Calculated properties

crystal; space group; system; functional; remark; result
amorphous InGaZnO4; -; random atom, defect-free; LAK ΔSCF on r²SCAN geometries; "not checked against measurements; a learned potential made the glass"; average Zn 2p chemical shift for zinc bonded to 5 O (5 sites, relative to the mean zinc binding energy in the defect-free film) -0.06 eV
PbCa; No. 123; at the r2SCAN equilibrium geometry; LAK; the lattice has imaginary phonons at 295 K in one or more functionals; "ballistic conductance per unit area across the (001) plane 0.230 ×10¹⁵ S/m²; ballistic conductance per unit area across the (100) plane 0.543 ×10¹⁵ S/m²; ballistic conductance per unit area across the (110) plane 0.636 ×10¹⁵ S/m²; ballistic conductance per unit area across the (101) plane 0.485 ×10¹⁵ S/m²; ballistic conductance per unit area across the (111) plane 0.594 ×10¹⁵ S/m²"
Al₄Zr₃C₆; No. 166; at the r2SCAN equilibrium geometry; DFT-PBEsol; -; "ballistic conductance per unit area across the (0001) plane 0.0778 ×10¹⁵ S/m²; ballistic conductance per unit area across the (101̄0) plane 0.270 ×10¹⁵ S/m²; ballistic conductance per unit area across the (112̄0) plane 0.276 ×10¹⁵ S/m²; ballistic conductance per unit area across the (101̄1) plane 0.269 ×10¹⁵ S/m²"
dissociative electron attachment to gas-phase POI₂ yielding I⁻ and POI; -; -; r²SCAN-D4//ωB97X-D3(BJ); not checked against measurements; 0 K thermochemical threshold energy -2.11 eV
Rh5B4; P63/mmc; r2SCAN structure; DFT-r2SCAN; -; Fermi velocity averaged over the Fermi surface 4.39 ×10⁵ m/s
free-standing (001) slab of polar orthorhombic (Pca21) HfO₂ with 6 cation layers; -; polar axis ∥ c, per 1×2 cell of 52 Å²: 2 OH⁻ on the positive face, 2 H⁺ on the negative face, 2 Nd-for-Hf substitutions, 1 O vacancy, with Nd in the surface cation layer at the negative end of the polarization; one-shot HSE06 on r²SCAN+rVV10 orbitals and geometries; "not checked against measurements; sensitive to the arrangement of H; the k-mesh can miss a band edge; 4f levels left out"; "IP of the P+ surface 7.43 eV; IP (P⁻ surface) 6.06 eV; EA of the positively polarized surface 2.36 eV; electron affinity (negative polarization face) 0.99 eV; calculated E_g (counting any surface states) 5.07 eV"
bare Mo(110); -; "reaction Ru(EtCp)2 → Ru(EtCp)* + EtCp* (Ru(EtCp)2 = bis(ethylcyclopentadienyl)ruthenium) at a full inhibitor layer of butanal (bound by butanal → C4H7O* + ½ H2; 5.9 per nm²), less one molecule per cell,, 1.54 nm² cell"; rev-vdW-DF2//r²SCAN+rVV10; "not checked against measurements; from a constrained structure, not a true saddle; the inhibitors move aside, over an unknown barrier"; "energy of the transition state with respect to the separated reactants 6.59 eV; energy barrier with respect to the adsorbed state 7.20 eV; transition-state destabilization by the inhibitor (positive if raised), inhibited minus uninhibited surface at their respective best sites 8.76 eV"
amorphous indium gallium zinc oxide with an atomic ratio of In:Ga:Zn = 4:2:3; -; "Zn atom (bonded to 5 O; 2.72 Å from the defect) at interstitial H (charge +1; as a hydroxyl; nearest metals Zn at 2.3 Å, Zn at 2.6 Å, Zn at 2.7 Å, In at 2.8 Å and In at 2.8 Å)"; DFT-r2SCAN; "not checked against measurements; a learned potential made the glass; without the cell's charged background, about 0.2 eV higher per unit of positive charge; with the core hole its sign may differ"; "initial-state ΔBE(Zn 1s) vs. the Zn mean in the defect-free film -0.15 eV; Zn 1s BE shift (initial state only, same atom, defective minus pristine) 0.10 eV"
fluorine incorporated in place of oxygen in an amorphous oxide of In, Ga and Zn in the atomic ratio 2:1:1; -; O site originally coordinated by two Ga at 1.83 and 1.84 Å and one Zn at 2.03 Å; DD-PBE0; "a learned potential made the glass; not checked against measurements; one site in one model"; "ΔE_rxn of O vacancy filling (½F₂ reference, charge 0 → +1, E_F = E_C, negative when favored) -4.29 eV; ΔE_rxn of O vacancy filling (½F₂ reference, charge +2 → +1, E_F = E_C, negative when favored) -4.23 eV"
gaseous AlCl2(NH2); -; name: amidodichloroaluminium; ωB97M-V//ωB97X-D3(BJ); -; ΔE_relax (cation, neutral geometry → cation geometry) -0.56 eV
H-terminated Si(110) (one H per surface Si atom); -; "etch step (*Si)(*SiH)SiH2 + H(g) → (*Si)SiH3 + *SiH• (H• breaking the Si-Si chain bond; once the site has reacted with 1 H2), periodic slab with a lateral area of 1.25 nm²"; RPBE//r²SCAN+rVV10; "r2SCAN+rVV10 missed its lab check on barriers; no saddle was found; other bonds change too; semilocal DFT tends to lower or remove radicals' barriers"; kinetic barrier from the starting point of the reaction pathway 0.83 eV
bare TiN(100) surface; -; "reaction MoF6 → MoF6* (between the inhibitors) at a full inhibitor layer of butanal (bound by butanal → C4H7O* + ½ H2; 5.6 per nm²), less one molecule per cell,, lateral cell area: 1.78 nm²"; optB88-vdW//r²SCAN+rVV10; "not checked against measurements; a lower path may exist; the top may be a constrained point on the way into the layer"; "energy of the transition state with respect to the separated reactants -1.30 eV; energy barrier with respect to the adsorbed state 1.97 eV"